When orthorhombic OS₂SiSr (P2₁2₁2₁) is calculated with HSE, the theoretical band gap is 4.99 eV.